First-principles data

With ωB97M-V without VV10//ωB97X-D3(BJ), we obtain for gaseous [CuCl]2 (name: copper monochloride dimer) (remark: not checked against measurements) a mean static electronic polarizability of 10.0 Å³.

Calculations on Pca2₁ HfO2 with 3.12% Ca on cation sites, compensated by vacancies on 1.56% of O sites ((111) film, -3% biaxial strain, Hf31CaO63 SQS cell, single domain, axis 1 = long axis, axis 3 ∥ P (fluorite reference)) with r2SCAN+rVV10 (remark: not checked against measurements) yield a piezoelectric constant d33,f of a clamped film (along its normal) of -4.00 pm/V.

With BEEF-vdW on rev-vdW-DF2 geometries, we obtain for an ordered monolayer of the amine C12H27N (R-NH2 → RNH2*, R = dodecyl) on Mo(110) (clean surface) (Γ = 4.09 molecules nm⁻², 2/cell) (remark: this kind of calculation missed its lab check; such changes were mostly too negative) a change in work function on coating of -2.41 eV.

With r2SCAN+rVV10//rev-vdW-DF2, we obtain for the reaction Ru(Me-amd)2(CO)2* → Ru(CH3NC(CH3)NCH2)(Me-amd)(CO)2* + H* on Al-terminated RuAl(100) (Me-amd: N,N'-dimethylacetamidinate) (remark: the same calculation in rev-vdW-DF2 missed its lab check) an activation barrier from the adsorbed reactant of 1.66 eV and an energy of the transition state relative to the gas-phase reactant of -0.57 eV.

With harmonic transition-state theory on optB88-vdW//rev-vdW-DF2, we obtain for the reaction AlBr* → Al* + Br* on Al-terminated γ-TiAl(110) (remark: the same calculation in rev-vdW-DF2 missed its lab check on barriers) a log10 of the forward rate constant in s⁻¹ (200 °C) of 3.3, a log10 of the forward rate constant in s⁻¹ (300 °C) of 4.9, a log10 of the forward rate constant in s⁻¹ (400 °C) of 6.0, a log10 of the backward rate constant in s⁻¹ (300 °C, per site at unit coverages) of 11.5 and a log10 of the reaction probability per collision from the gas (300 °C) of 0.0.

With RPBE//r2SCAN+rVV10, we obtain for the etch step (*O)3SiF + CF2(g) → (*O)2SiF-CF2-*O (CF2 inserting into the Si-O back bond) on α-cristobalite SiO2(101) with 4.9 F per nm² (1.63 nm² cell) (remark: not checked against measurements) an adsorption energy before reaction (negative if bound) of 0.07 eV and a reaction energy (from the separated reactants to the product) of 0.07 eV.

With harmonic transition-state theory on r2SCAN+rVV10//rev-vdW-DF2, we obtain for RuO3* → RuO2* + O* on Ru(0001) already carrying 7.9 × 10¹⁴ CO/cm² (supercell area of 1.02 nm²) (remark: the same calculation in rev-vdW-DF2 missed its lab check on clean surfaces' barriers) a log10 of the forward rate constant in s⁻¹ (200 °C) of 12.4, a log10 of the forward rate constant in s⁻¹ (300 °C) of 12.6, a log10 of the forward rate constant in s⁻¹ (400 °C) of 12.8 and a log10 of the backward rate constant in s⁻¹ (300 °C, per site at unit coverages) of 4.4.

Calculations on an O atom (neighbours Ga at 1.87 Å (which has 4 O), Zn at 1.88 Å (4 O), In at 2.07 Å (3 O); 3.45 Å from the defect) at an O vacancy holding one H (charge 0; as H on metal; the missing O was bonded to 2 Ga and 2 Zn; nearest metals Ga at 1.7 Å, Zn at 2.5 Å, Ga at 2.9 Å, In at 3.3 Å and Zn at 3.5 Å) in amorphous InGaZnO4 of low density (5.24 g/cm³) with LAK on r2SCAN geometries (remark: a learned potential made the glass; this form is never the stable one in HSE06) yield a net s spin on the atom (in its PAW sphere) of 0.006 electrons and a net p spin on the atom (in its PAW sphere) of 0.051 electrons.

With DFT (PBEsol), we obtain for wurtzite AlN ((0001) film at -1% biaxial strain) (remark: not checked against measurements) a lattice constant a of 3.082 Å and a lattice constant c of 5.012 Å.

With r2SCAN meta-GGA, we obtain for an O atom (bonded to 2 Ga and 2 Zn; to 2 Ga and 1 Zn without the defect; 2.68 Å from the defect) at interstitial H (charge -1; as a hydroxyl; nearest metals Ga at 2.4 Å, Ga at 2.5 Å, Zn at 2.6 Å, Zn at 2.7 Å and In at 2.8 Å) in non-crystalline In–Ga–Zn oxide with [In]:[Ga]:[Zn] = 1:3:2 (remark: such values missed their lab check; a learned potential made the glass; metals trap two of the electrons, and in HSE06 such forms are almost never as stable as charge +1) a quadrupole coupling C_Q of ¹⁷O of -2.99 MHz and a field-gradient asymmetry η of 0.18.

With DD-PBE0, we obtain for an O vacancy holding two H in amorphous In-Zn oxide (In:Zn = 1:2) (mean over sites) (remark: a learned potential made the glass; not checked against measurements) a lowest single-hop barrier (charge 0, H moves among the metals) of 0.69 eV.

Calculations on the aqueous cleavage of the Si-N bond of Si(OH)-NH at a corner of the cage Si4(NH)6, whose other corners bear H (a cluster model of silicon nitride) by water (helped by H3PO4) (3 further explicit waters, etchant at 1 mol/L, associative path) with ωB97M-V/SMD//B3LYP-D4 (remark: this method missed its lab check; ωB97M-V's Si-N barriers are far below those from measured etch rates) yield a gas-phase electronic part of the Gibbs energy barrier at 25 °C of 62.3 kJ/mol, a continuum solvation part of the Gibbs energy barrier at 25 °C of -11.8 kJ/mol, a zero-point part of the Gibbs energy barrier at 25 °C of -1.4 kJ/mol, a thermal enthalpy part of the Gibbs energy barrier at 25 °C of -2.2 kJ/mol and an entropic (-TΔS) part of the Gibbs energy barrier at 25 °C of 5.4 kJ/mol.

Calculations on Au on Si's site in beta-Si3N4 [P63/m] (net spin 0 μB at charge -1 and 1 μB at charge -2, in a metastable form at charge -1) with r2SCAN meta-GGA (remark: a lower electronic state was found; such barriers missed their lab check, and real ones can be far lower) yield a Marcus capture barrier (hole capture at charge -2) of 0.49 eV.

With ωB97X-D3(BJ), we obtain for the reactant complex of the gas-phase reaction Si(CH3)3(NHSi(CH3)3) + Si(OH)(NH2)3 → Si(CH3)3(OSi(NH2)3) + Si(CH3)3(NH2) (singlet; second reactant: a molecular model of a silanol on nitride; surface modeled: silicon nitride) a H-N distance (bond that the reaction forms) of 1.98 Å and a H-N Mayer bond order (bond that the reaction forms) of 0.08.

Calculations on F on O's site in rutile TiO2 [P42/mnm] (charge 0, spin 1/2, about Cs symmetry, nucleus: Ti with 5 O at 1.98 to 2.04 Å and 1 F at 2.08 Å, with the most spin) with r2SCAN on HSE06 geometries (remark: hardly checked against measurements for such a metal; the orbital term is left out, and may be large; in a test radical the isotropic part was over 25% off the all-electron value) yield an axial ⁴⁷Ti hyperfine coupling b (A∥ = a + 2b) of 9.56 MHz.

With r2SCAN+rVV10, we obtain for the reaction Si-C + HBr → Si-Br + H-C of one molecule with one Si-C bond in amorphous SiBCN with 8 at.% H (Si28B24N54C8H10 model) (bond with min. ETS among those tested) (remark: barely checked against measurements; the glass is a bond-switching model; this glass's gap and easiest reactions may be those of defects; probably about 0.2 eV too low, to judge by coupled cluster on molecules; the molecule may have easier ways to react) an activation barrier (from the molecule's lowest state beside the bond) of 1.60 eV.